Calculated properties

Formula, Space group, System, Method, Result
triclinic Lu₂SCl₄, P1̄, -, DFT (r2SCAN), mass per unit volume 4.35 g/cm3; energy relative to the most stable decomposition products 44 meV atom⁻¹; cohesion energy 4.87 eV per atom
Co2P2O7, P21/c, -, r2SCAN+U, mass per unit volume 4.09 g/cm3; energy relative to the most stable decomposition products -15 meV atom⁻¹
Ir2In3, P-3m1, -, r2SCAN+rVV10, mass per unit volume 12.61 g/cm3; energy relative to the most stable decomposition products 19 meV atom⁻¹; cohesion energy 4.84 eV per atom; D(E_F) 0.60 per eV per atom
monoclinic Sc₆As₅S, C2/m, -, DFT (r2SCAN), mass per unit volume 4.67 g/cm3; energy relative to the most stable decomposition products -3 meV atom⁻¹; cohesion energy 5.16 eV per atom; D(E_F) 0.18 per eV per atom
monoclinic RhPt₅Si₂, P2₁/m, spin polarization neglected, DFT (r2SCAN), mass per unit volume 16.16 g/cm3; cohesion energy 5.93 eV per atom; D(E_F) 0.472 per eV per atom
tetragonal BaOs₂B₂, I4/mmm, -, DFT (r2SCAN), mass per unit volume 9.73 g/cm3; energy relative to the most stable decomposition products -16 meV atom⁻¹; cohesion energy 6.40 eV per atom; D(E_F) 0.72 per eV per atom
Y3O3(BO3), Cmc21, -, DFT (r2SCAN), mass per unit volume 4.93 g/cm3; cohesion energy 7.08 eV per atom
orthorhombic LaHgSb, Cmcm, -, r2SCAN+D4, mass per unit volume 8.20 g/cm3; D(E_F) 0.22 per eV per atom